Crystal, Symmetry, Functional, Remark, Energy of mixing from GdAg and LiAg in the Pm-3m structure [meV/atom]
LiGd3Ag4, #229, LAK, doubtful: the cell and its end members may not have kept one structure, 25.26